Within PET-OMat-S (machine-learned potential), a neutral missing boron atom in iridium boride (Ir3B2) (space group Fdd2) (Ir-rich case, periodic cell with 30 atoms) is found to have a formation energy of 1.39 eV. Within r2SCAN meta-GGA, neutral antisite antimony on the platinum sublattice in calcium platinum antimonide (Ca2Pt3Sb) (space group R-3m) (24-site supercell, all Δμ = 0 relative to the elemental phases) (remark: doubtful) is found to have a formation energy of 1.31 eV. Within HSE06 hybrid DFT, a neutral missing chromium atom in CrAsSe (space group P213) (24-site supercell, all Δμ = 0 relative to the elemental phases) is found to have a formation energy of 3.85 eV. Within r2SCAN+D3(BJ), neutral antisite rhodium on the tin sublattice (4-fold site) in Sr-Rh-Sn compound SrRh2Sn2 (space group P4/nmm) (30-site supercell, all Δμ = 0 relative to the elemental phases) is found to have a formation energy of 1.41 eV. Within optB88-vdW, a neutral In vacancy (12-fold site) in IrIn3 (space group Cmcm) (24-atom cell, In-rich) (remark: doubtful: it includes the strain energy of another functional's geometry) is found to have a formation energy of 0.81 eV. A neutral fluorine interstitial defect in Cu2BeGeTe4 (space group I-4) (40-site supercell, all Δμ = 0 relative to the elemental phases) was studied in HSE06 hybrid DFT (remark: doubtful: it includes the strain energy of another functional's geometry), where its formation energy equals -2.17 eV. Within r2SCAN-L, neutral antisite yttrium on the gold sublattice (next to 4 Al, 5 Au and 1 Y) in Y-Au-Al compound YAu8Al4 (space group P-1) (26-site supercell, all Δμ = 0 relative to the elemental phases) (remark: doubtful: it includes the strain energy of another functional's geometry) is found to have a formation energy of -1.38 eV. Within mBEEF, neutral interstitial strontium in ordered CsSrAs0.5Sb0.5 (space group P4mm) (24-site supercell, all Δμ = 0 relative to the elemental phases) (remark: doubtful: it includes the strain energy of another functional's geometry) is found to have a formation energy of 2.07 eV. Neutral antisite nickel on the vanadium sublattice in V-Pt-Ni compound V6PtNi (space group Pm-3) (32-site supercell, all Δμ = 0 relative to the elemental phases) was studied in HSE06 hybrid DFT (remark: doubtful: it includes the strain energy of another functional's geometry), where its formation energy equals 0.55 eV. Within r2SCAN+D3(BJ), neutral antisite sulfur on the selenium sublattice in Ga2Na2O2SSe (space group Pm) (32-site supercell, all Δμ = 0 relative to the elemental phases) is found to have a formation energy of -0.47 eV. Within MS-B86bl, a neutral missing silver atom (site 2 of 4) in Pt-Ag compound Pt3Ag2 (space group P1) (Pt-rich case, periodic cell with 30 atoms) (remark: doubtful: it includes the strain energy of another functional's geometry) is found to have a formation energy of 1.30 eV. Within r2SCAN meta-GGA, a neutral missing bromine atom (6-fold site) in ordered TlBr0.6I0.4 (space group C2/m) (30-site supercell, all Δμ = 0 relative to the elemental phases) is found to have a formation energy of 3.27 eV. Within HSE06 hybrid DFT, a neutral Te vacancy (site 3 of 5) in Sn2Ge4SeTe5 (space group Pm) (24-atom cell, from the pure elements) (remark: doubtful: it includes the strain energy of another functional's geometry) is found to have a formation energy of 1.30 eV. A neutral Ru vacancy (site 2 of 2) in Ru2Ni3CuAl6 (space group P4mm) (48-atom cell, from the pure elements) was studied in DFT (PBEsol), where its formation energy equals 1.41 eV. A neutral missing ruthenium atom (14-fold site) in V-Mo-Ru compound V2MoRu3 (space group P4/mmm) (24-site supercell, all Δμ = 0 relative to the elemental phases) was studied in DFT (PBEsol), where its formation energy equals 1.64 eV. Within SevenNet-0 (machine-learned potential), neutral antisite indium on the lanthanum sublattice in lanthanum indium oxide (LaInO) (space group P4/nmm) (24-site supercell, all Δμ = 0 relative to the elemental phases) is found to have a formation energy of 3.71 eV.